Computed values

(110) surface of molybdenum carrying 0.9 Cl per nm² on the terrace, etch step *MoCl2 + *Cl → MoCl3(g) (the Mo is an adatom, and takes Cl from the terrace), 1.12 nm^2 surface supercell by r2SCAN+rVV10 (remark: not checked against measurements; other bonds change too; the open-shell product is less sure) → energy change of reaction through to fully separated products 6.01 eV, reaction energy of the product desorption step 5.36 eV, desorption energy of the gaseous product relative to its most stable adsorbed state found 5.28 eV
bare Ru(0001), reaction C6H13S* + H2O → HexSH + OH* at a full inhibitor layer of hexanethiol (bound by HexSH → C6H13S* + ½ H2; 5.7 per nm²), 1.57 nm² cell by optB88-vdW//r2SCAN+rVV10 (remark: r2SCAN+rVV10 missed its lab check on layers' densities and losses) → energy change of reaction from isolated reactants to adsorbed products 0.77 eV, E(separated products) − E(separated reactants) 2.72 eV, reaction energy between isolated reactants and isolated products, surface annealed 2.42 eV, byproduct desorption energy, E_des 1.94 eV